| formula | system | theory | remark | result |
|---|---|---|---|---|
| H-covered Si(001)-2×1, calculated in a cell of four dimers | reaction H* + H* → H2(g) (recombinative desorption) at neighbouring atoms of two dimers in one row (Si-H and Si-H), 1.18 nm² cell | transition-state theory on r2SCAN+rVV10 | this method missed its lab check on barriers | base-10 logarithm of the barrier-crossing rate constant in s⁻¹ at 400 °C -3.1; base-10 logarithm of the barrier-crossing rate constant in s⁻¹ at 600 °C 0.8; base-10 logarithm of the barrier-crossing rate constant in s⁻¹ at 800 °C 3.3; base-10 logarithm of the barrier-crossing rate constant in s⁻¹ at 1000 °C 5.1 |
| H-covered Si(001)-(2×1) with rebonded SB step edges, apart from the reacting sites | reaction SiH4(g) → SiH3* + H* (dissociative adsorption; SiH3 goes to the Ge atom and H to the Si atom) at two neighbouring rebonded atoms at a step's foot (bare Si and bare Ge), 4.73 nm² cell | transition-state theory on r2SCAN+rVV10 | this method missed its lab check on barriers | base-10 logarithm of the rate constant (s⁻¹) at 800 °C, with the adsorbed state as the initial state 11.7 |
| α-cristobalite SiO2(101) with 4.9 single Si-OH groups per nm² | reaction O-H* + SiH(NMe2)3 → O-Si(NMe2)3* + H2 (first ligand exchange), 1.63 nm² cell | transition-state theory on HSE06-D3(BJ)//r2SCAN+rVV10 | r2SCAN+rVV10 missed its lab check on barriers | base-10 logarithm of the rate constant (s⁻¹) at 100 °C, with the adsorbed state as the initial state -11.5; base-10 logarithm of the rate constant (s⁻¹) at 200 °C, with the adsorbed state as the initial state -6.3; base-10 logarithm of the rate constant (s⁻¹) at 300 °C, with the adsorbed state as the initial state -2.9; base-10 logarithm of the rate constant (s⁻¹) at 400 °C, with the adsorbed state as the initial state -0.5 |